DFT results

At the harmonic transition-state theory on rev-vdW-DF2 level, the elementary step CH3C(CH2)C(CH3)CHO* + O* → CH3C(CH)C(CH3)CHO* + OH* on Ru(10-15) (remark: this method missed its lab check on barriers) shows a log10(kf/s⁻¹) at 200 °C, per site at unit coverages of -6.1, a log10(kf/s⁻¹) at 300 °C, per site at unit coverages of -2.7, a log10(kf/s⁻¹) at 400 °C, per site at unit coverages of -0.3 and a 300 °C reverse rate constant per site at unit coverages, log10(k/s⁻¹) of 2.5.
At the harmonic transition-state theory on r²SCAN+rVV10//rev-vdW-DF2 level, the reaction Ir(Cp)* + O* → Ir(cyclo[CCHCHCHCH])* + OH* on Ir(111) (remark: the same calculation in rev-vdW-DF2 missed its lab check on barriers) shows a log10(kf/s⁻¹) at 200 °C, per site at unit coverages of -6.8, a log10(kf/s⁻¹) at 300 °C, per site at unit coverages of -3.4, a log10(kf/s⁻¹) at 400 °C, per site at unit coverages of -1.1 and a 300 °C reverse rate constant per site at unit coverages, log10(k/s⁻¹) of 5.0.
According to harmonic transition-state theory on rev-vdW-DF2, the decomposition of adsorbed Al(acac)(CH3) to adsorbed Al(CH3) and an adsorbed acetylacetonate ligand on the Al/Rh-terminated (110) surface of RhAl (acac: acetylacetonate) (remark: this method missed its lab check on barriers) has a decadic logarithm of the forward rate coefficient in s⁻¹ at 200 °C of 0.0, a decadic logarithm of the forward rate coefficient in s⁻¹ at 300 °C of 2.8, a decadic logarithm of the forward rate coefficient in s⁻¹ at 400 °C of 4.8 and a 300 °C reverse rate constant per site at unit coverages, log10(k/s⁻¹) of 8.7.
According to harmonic transition-state theory on rev-vdW-DF2, the reaction AlH(N(CH3)2)2* → Al(N(CH3)2)2* + H* on Al-terminated Al3Ta(110) (remark: this method missed its lab check on barriers; no saddle was found on the path) has a decadic logarithm of the forward rate coefficient in s⁻¹ at 200 °C of 5.9, a decadic logarithm of the forward rate coefficient in s⁻¹ at 300 °C of 7.4, a decadic logarithm of the forward rate coefficient in s⁻¹ at 400 °C of 8.4 and a log10 of the reactive sticking coefficient at 300 °C of 0.0.
According to harmonic transition-state theory on rev-vdW-DF2, the reaction (CH3)3CNH2* → (CH3)3CNH* + H* on Si-terminated Mo5Si3(110) (remark: this method missed its lab check on barriers) has a decadic logarithm of the forward rate coefficient in s⁻¹ at 200 °C of 6.1, a decadic logarithm of the forward rate coefficient in s⁻¹ at 300 °C of 7.2, a decadic logarithm of the forward rate coefficient in s⁻¹ at 400 °C of 8.0, a 300 °C reverse rate constant per site at unit coverages, log10(k/s⁻¹) of -0.9 and a log10 of the reactive sticking coefficient at 300 °C of -1.8.
According to harmonic transition-state theory on optB88-vdW//rev-vdW-DF2, the reaction HCl* → Cl* + H* on Mo/Si-terminated tetragonal MoSi2(110) (remark: the same calculation in rev-vdW-DF2 missed its lab check on barriers; the saddle is mainly another motion than the bond's breaking) has a decadic logarithm of the forward rate coefficient in s⁻¹ at 200 °C of 12.8, a decadic logarithm of the forward rate coefficient in s⁻¹ at 300 °C of 12.8, a decadic logarithm of the forward rate coefficient in s⁻¹ at 400 °C of 12.9, a 300 °C reverse rate constant per site at unit coverages, log10(k/s⁻¹) of 1.9 and a log10 of the reactive sticking coefficient at 300 °C of 0.0.
According to harmonic transition-state theory on optB88-vdW//rev-vdW-DF2, the dissociation of SiI3N(C(CH3)(NCH3))(CH3)* into Me-amd* and SiI3* on Si-terminated NiSi2(111) (Me-amd: N,N'-dimethylacetamidinate) (remark: the same calculation in rev-vdW-DF2 missed its lab check on barriers; a lower, chelated state may have been missed; only an estimate, as no saddle converged) has a decadic logarithm of the forward rate coefficient in s⁻¹ at 200 °C of 13.0, a decadic logarithm of the forward rate coefficient in s⁻¹ at 300 °C of 13.1 and a decadic logarithm of the forward rate coefficient in s⁻¹ at 400 °C of 13.1.
According to harmonic transition-state theory on RPBE//rev-vdW-DF2, the surface reaction Mo(N(CH3)2)4(ads) → Mo(CH3NCH2)(N(CH3)2)3(ads) + H(ads) on Mo(110) at a preadsorbed O coverage of 4.6 nm⁻² (surface cell area 1.75 nm²) (remark: may be too fast, as any rise to the separated fragments isn't counted) has a decadic logarithm of the forward rate coefficient in s⁻¹ at 200 °C of 8.1, a decadic logarithm of the forward rate coefficient in s⁻¹ at 300 °C of 8.9, a decadic logarithm of the forward rate coefficient in s⁻¹ at 400 °C of 9.5 and a log10 of the reactive sticking coefficient at 300 °C, neglecting site blocking by the layer of -13.6.
At the harmonic transition-state theory on rev-vdW-DF2 level, the dissociation of adsorbed CH2CHNH2 into adsorbed CHCHNH2 and H on the Al/Ni-terminated NiAl(110) surface (remark: this method missed its lab check on barriers) shows a decadic logarithm of the forward rate coefficient in s⁻¹ at 200 °C of 6.4, a decadic logarithm of the forward rate coefficient in s⁻¹ at 300 °C of 7.4, a decadic logarithm of the forward rate coefficient in s⁻¹ at 400 °C of 8.2, a 300 °C reverse rate constant per site at unit coverages, log10(k/s⁻¹) of 7.2 and a log10 of the reactive sticking coefficient at 300 °C of -3.4.
According to harmonic transition-state theory on r²SCAN+rVV10//rev-vdW-DF2, Mo(NH)Cl_ads + H_ads → Mo(NH)_ads + HCl_ads on Mo2N(001) (β phase, Mo/N-terminated) (remark: the same calculation in rev-vdW-DF2 missed its lab check on barriers; the program warned about an electronic state; probably too high; only an estimate, as no saddle converged) has a log10(kf/s⁻¹) at 200 °C, per site at unit coverages of -18.9, a log10(kf/s⁻¹) at 300 °C, per site at unit coverages of -13.0, a log10(kf/s⁻¹) at 400 °C, per site at unit coverages of -8.9 and a 300 °C reverse rate constant per site at unit coverages, log10(k/s⁻¹) of 12.3.
According to harmonic transition-state theory on r²SCAN+rVV10//rev-vdW-DF2, the reaction CH2NH2* → CH2NH* + H* on Si-terminated ZrSi2(021) (axes c < a < b) (remark: the same calculation in rev-vdW-DF2 missed its lab check on barriers) has a decadic logarithm of the forward rate coefficient in s⁻¹ at 200 °C of 0.2, a decadic logarithm of the forward rate coefficient in s⁻¹ at 300 °C of 2.5, a decadic logarithm of the forward rate coefficient in s⁻¹ at 400 °C of 4.1 and a 300 °C reverse rate constant per site at unit coverages, log10(k/s⁻¹) of 1.8.
At the harmonic transition-state theory on rev-vdW-DF2 level, the reaction SiHF3* → SiHF2* + F* on Rh(211) (remark: this method missed its lab check on barriers; it probably has a faster way to split; DFT didn't follow the whole path) shows a decadic logarithm of the forward rate coefficient in s⁻¹ at 200 °C of 5.3, a decadic logarithm of the forward rate coefficient in s⁻¹ at 300 °C of 6.4, a decadic logarithm of the forward rate coefficient in s⁻¹ at 400 °C of 7.2, a 300 °C reverse rate constant per site at unit coverages, log10(k/s⁻¹) of 7.7 and a log10 of the reactive sticking coefficient at 300 °C of -7.0.
According to harmonic transition-state theory on RPBE//rev-vdW-DF2, cyclo[CH(SiI3)CHCHCHCH]* → cyclo[CH(SiI2)CHCHCHCH]* + I* on Si-terminated C54-TiSi2(111) (remark: the barrier may be too low, as DFT didn't follow the whole path; the reactant is unbound in this method, so this means little) has a decadic logarithm of the forward rate coefficient in s⁻¹ at 200 °C of 7.1, a decadic logarithm of the forward rate coefficient in s⁻¹ at 300 °C of 8.4 and a decadic logarithm of the forward rate coefficient in s⁻¹ at 400 °C of 9.3.
At the harmonic transition-state theory on r²SCAN+rVV10//rev-vdW-DF2 level, dissociation of adsorbed CH3C(CH2)NC(CH3)NCCH2 into adsorbed CH2C(CH2)NC(CH3)NCCH2 and an adsorbed H atom on Ni-terminated δ-Ni2Si(100) (axes b < a < c) (remark: the same calculation in rev-vdW-DF2 missed its lab check on barriers) shows a decadic logarithm of the forward rate coefficient in s⁻¹ at 200 °C of 6.4, a decadic logarithm of the forward rate coefficient in s⁻¹ at 300 °C of 7.4, a decadic logarithm of the forward rate coefficient in s⁻¹ at 400 °C of 8.2, a 300 °C reverse rate constant per site at unit coverages, log10(k/s⁻¹) of 8.7 and a log10 of the reactive sticking coefficient at 300 °C of 0.0.
At the harmonic transition-state theory on rev-vdW-DF2 level, splitting of chemisorbed CH4 into adsorbed CH3 and a hydrogen adatom on Al-terminated θ-CuAl2(001) (remark: this method missed its lab check on barriers) shows a decadic logarithm of the forward rate coefficient in s⁻¹ at 200 °C of -3.2, a decadic logarithm of the forward rate coefficient in s⁻¹ at 300 °C of -0.9, a decadic logarithm of the forward rate coefficient in s⁻¹ at 400 °C of 0.8, a 300 °C reverse rate constant per site at unit coverages, log10(k/s⁻¹) of 2.1 and a log10 of the reactive sticking coefficient at 300 °C of -12.2.
At the harmonic transition-state theory on r²SCAN+rVV10//rev-vdW-DF2 level, the reaction CH3C(CH)CH2* → CH3CCH* + CH2* on Cu(111) (remark: the same calculation in rev-vdW-DF2 missed its lab check on barriers) shows a decadic logarithm of the forward rate coefficient in s⁻¹ at 200 °C of -2.4, a decadic logarithm of the forward rate coefficient in s⁻¹ at 300 °C of 0.3, a decadic logarithm of the forward rate coefficient in s⁻¹ at 400 °C of 2.3 and a 300 °C reverse rate constant per site at unit coverages, log10(k/s⁻¹) of 6.7.
According to harmonic transition-state theory on rev-vdW-DF2, the surface reaction SiH3Cl* → SiH3* + Cl* on the Si-terminated MnP-type RhSi(011) surface (axes b < a < c) (remark: this method missed its lab check on barriers; the saddle is mainly another motion than the bond's breaking) has a decadic logarithm of the forward rate coefficient in s⁻¹ at 200 °C of 12.2, a decadic logarithm of the forward rate coefficient in s⁻¹ at 300 °C of 12.2, a decadic logarithm of the forward rate coefficient in s⁻¹ at 400 °C of 12.2, a 300 °C reverse rate constant per site at unit coverages, log10(k/s⁻¹) of 2.7 and a log10 of the reactive sticking coefficient at 300 °C of 0.0.
According to harmonic transition-state theory on optB88-vdW//rev-vdW-DF2, N(CH3)2* -> CH3NCH2* + H* on γ-TiAl(110) with Al termination (remark: the same calculation in rev-vdW-DF2 missed its lab check on barriers) has a decadic logarithm of the forward rate coefficient in s⁻¹ at 200 °C of 1.1, a decadic logarithm of the forward rate coefficient in s⁻¹ at 300 °C of 3.2, a decadic logarithm of the forward rate coefficient in s⁻¹ at 400 °C of 4.6 and a 300 °C reverse rate constant per site at unit coverages, log10(k/s⁻¹) of 3.9.
At the harmonic transition-state theory on rev-vdW-DF2 level, the dissociation of adsorbed CH3CH(CH3)NHCCH into adsorbed CH3CH(CH3)NCCH and H on the Co/Si-terminated CoSi(100) surface (remark: this method missed its lab check on barriers) shows a decadic logarithm of the forward rate coefficient in s⁻¹ at 200 °C of 6.2, a decadic logarithm of the forward rate coefficient in s⁻¹ at 300 °C of 7.4, a decadic logarithm of the forward rate coefficient in s⁻¹ at 400 °C of 8.3, a 300 °C reverse rate constant per site at unit coverages, log10(k/s⁻¹) of 6.6 and a log10 of the reactive sticking coefficient at 300 °C of 0.0.
According to harmonic transition-state theory on optB88-vdW//rev-vdW-DF2, the reaction chd* → cyclo[CH2CHCHCHCHCH]* + H* on Ni(111) (chd: 1,3-cyclohexadiene) (remark: the same calculation in rev-vdW-DF2 missed its lab check on barriers) has a decadic logarithm of the forward rate coefficient in s⁻¹ at 200 °C of 11.3, a decadic logarithm of the forward rate coefficient in s⁻¹ at 300 °C of 11.6, a decadic logarithm of the forward rate coefficient in s⁻¹ at 400 °C of 11.8, a 300 °C reverse rate constant per site at unit coverages, log10(k/s⁻¹) of 6.6 and a log10 of the reactive sticking coefficient at 300 °C of 0.0.
At the harmonic transition-state theory on r²SCAN+rVV10//rev-vdW-DF2 level, SiH3SiH* dissociation to SiH3* + SiH* over the Ru/Si-terminated CsCl-type RuSi(110) slab (remark: the same calculation in rev-vdW-DF2 missed its lab check on barriers; a bond is so stretched that an adsorbate may be little more than its pieces) shows a decadic logarithm of the forward rate coefficient in s⁻¹ at 200 °C of 5.7, a decadic logarithm of the forward rate coefficient in s⁻¹ at 300 °C of 7.0 and a decadic logarithm of the forward rate coefficient in s⁻¹ at 400 °C of 7.9.
At the harmonic transition-state theory on r²SCAN+rVV10//rev-vdW-DF2 level, the reaction TiCp(NH)Cl* → TiCp(NH)* + Cl* on N/Ti-terminated TiN(100) (remark: the same calculation in rev-vdW-DF2 missed its lab check on barriers) shows a decadic logarithm of the forward rate coefficient in s⁻¹ at 200 °C of 2.7, a decadic logarithm of the forward rate coefficient in s⁻¹ at 300 °C of 4.5, a decadic logarithm of the forward rate coefficient in s⁻¹ at 400 °C of 5.8 and a 300 °C reverse rate constant per site at unit coverages, log10(k/s⁻¹) of 9.8.